HSE gives AlAu2Hf [P6_3/mmc, no. 194] (remark: doubtful: it includes the strain energy of another functional's geometry) a ΔEf of -0.52 eV atom⁻¹.
TM gives Ag2AsInTe4 [I-4, no. 82] a calculated widest band gap in the vicinity of the Fermi level of 0.518 eV and a calculated energy gap between occupied and unoccupied states of 0.518 eV.
r²SCAN+SOC gives a neutral gold monovacancy (VAu) (next to 12 Au) in AgAu4 [I4/mmm, no. 139] (25 atoms per supercell) a near-Fermi-level density of states (DOS, window half-width ≈ 0.4 eV) of 0.262 states/eV per atom.
PBEsol+DMFT gives BCr2 [I4/mcm, no. 140] a largest long-lived d-shell local moment in the paramagnetic state of 0.231 μB and a max. instantaneous d moment of 1.936 μB.
GGA-PBEsol predicts that Co2NiRu2Si10 [C2/m, no. 12] has a Debye temperature (elastic) of 482.7 K.
r²SCAN predicts that a neutral F interstitial in scheelite-type BaWO4 [I41/a] (24-atom cell) has a largest displacement magnitude among host-lattice atoms of 1.135 Å.
PET-OMAD-S+D3(BJ) (machine-learned potential) gives a freestanding sheet of GaGeSbSe [P3m1, no. 156] (thickness 1 layer) a cleavage energy Ecl of 0.55 J m-2.
TASK gives BeCl4Cu2 [I-42m, no. 121] a harmonic mean of the directional hole effective masses of 2.732 m_0.
r²SCAN+rVV10 predicts that the (100) Mn2O8WZr surface [Cmmm, no. 65] (9.7 Å slab) (remark: not the ground state) has a work function φ of 5.81 eV.
HSE predicts that CdCu2GeS4 [I-42m, no. 121] (remark: doubtful: it includes the strain energy of another functional's geometry) has a ΔEf of -0.52 eV atom⁻¹.
GGA-PBEsol gives MoPtRh [I4mm, no. 107] a Debye temperature (elastic) of 416.1 K.
GGA-PBEsol gives a strontium atom occupying a lanthanum lattice site (SrLa) in AuLaPb [Cmc2_1, no. 36] (1 of 8 replaced) a unit-cell parameter a of 4.841 Å, a length of lattice vector b of 8.371 Å, a lattice parameter c of 7.806 Å, a mean dopant-site bond length (CN = 14) of 3.502 Å and an atomic volume change ΔΩ/Ω0 of 0.223 %.